According to r²SCAN+rVV10, AuCoO₂ in P6₃/mmc, hexagonal has a calculated band gap of 0.6 eV.
According to WC, Li₃CeSb₂ in P3̄m1, trigonal has a calculated band gap of 0.0 eV.
At the HSE06 level, Ga₄Al₃Sb₂As₅ in R3m, rhombohedral shows a calculated band gap of 0.6 eV.
According to optB86b-vdW, Ru₃Al₂Si in Cmmm, orthorhombic has a calculated band gap of 0.0 eV.
At the r²SCAN+rVV10 level, HfZrPtTe₆ in Cm, monoclinic shows a calculated band gap of 0.2 eV.
At the PBEsol level, CaGe2O5 in P-1 shows a calculated band gap of 2.7 eV.
According to PBEsol, ScInO₃ in Pmn2₁, orthorhombic has a calculated band gap of 2.3 eV.
According to LDA, Mo₃ReSe₄Te₄ in Pm, monoclinic (uniaxially strained by +1% along [010]) has a calculated band gap of 0.0 eV.
At the B3LYP level, Al₄BP₅ in I4̄m2, tetragonal (at the lattice parameters of Ga₄BP₅) shows a calculated band gap of 2.4 eV.
At the HSE06 level, HNiOF in R3m, rhombohedral (parallel spins) shows a calculated band gap of 5.2 eV.
According to revM06, Y2GeCl2 in R-3m has a calculated band gap of 1.6 eV.
According to PBEsol, Rb2KYF6 in Fm-3m has a calculated band gap of 6.1 eV.
According to B3LYP, SnPtS₄ in P3m1, trigonal has a calculated band gap of 1.8 eV.
According to HSE06, SrO₂ in I4/mmm, tetragonal (uniaxially strained by -1% along [100]) has a calculated band gap of 4.6 eV.
According to PBEsol, FePt₂Zn in P4/mmm, tetragonal (under biaxial strain of +2.4% in the (001) plane) has a calculated band gap of 0.0 eV.
According to PBEsol+DMFT, Cu6MnO8 in Fm-3m has a calculated band gap of 2.4 eV.
At the HSE06+D3(BJ) level, CCl₂F₃I in Cmce, orthorhombic (uniaxially strained by +2.4% along [001]) shows a calculated band gap of 3.3 eV.
At the B3PW91 level, C₁₁H₁₃ClN₂O in P1̄, triclinic (uniaxially strained by +1% along [100]) shows a calculated band gap of 4.6 eV.
According to HSE06+D3(BJ), CF₄ in C2/c, monoclinic has a calculated band gap of 11.6 eV.
At the PBEsol level, Co₂Sn₃ in P4̄c2, tetragonal (under biaxial strain of +1% in the (001) plane) shows a calculated band gap of 0.0 eV.
At the r2SCAN level, ordered SrIn₀.₇₅Al₀.₂₅ in Pmm2, orthorhombic shows a calculated band gap of 0.0 eV.
At the HSE06 level, Ti4Ga2GeC in P-3m1 shows a calculated band gap of 0.0 eV.
According to HSE06+D3(BJ), C₆H₃F₅O₃Se in P1̄, triclinic (0.5 GPa) has a calculated band gap of 4.7 eV.
According to HSEsol, Sr3TiGeO7 in I4mm (on the lattice of Sr3TiSnO7) has a calculated band gap of 3.3 eV.
At the optB88-vdW level, CoPt3 in P4/nmm shows a calculated band gap of 0.0 eV.
At the optB88-vdW level, Mg3N2 in P-3m1 shows a calculated band gap of 1.6 eV. Experiment gives Mg3N2 (anti-bixbyite, Ia-3) a band gap of 2.8 eV.
At the N12 level, C₁₄H₁₈Br₂At₂N₂ in P1̄, triclinic (4.5 GPa) shows a calculated band gap of 2.0 eV.
At the LC-ωPBE level, Ba₃Bi₂As₄ in C2/c, monoclinic shows a calculated band gap of 5.4 eV.
At the PBEsol level, FeCoPd4Si10 in C2/m shows a calculated band gap of 0.0 eV.
According to r²SCAN+D3(BJ), ordered RbSr₀.₅Ca₀.₅As₀.₅P₀.₅ in Pm, monoclinic (uniaxially strained by +1.5% along [100]) has a calculated band gap of 1.6 eV.
At the evGW@r²SCAN level, NiAg₂Mn₂O₆ in R3, rhombohedral shows a calculated band gap of 3.2 eV.
At the HSE06 level, VTe₂ in Pa3̄, cubic shows a calculated band gap of 1.4 eV.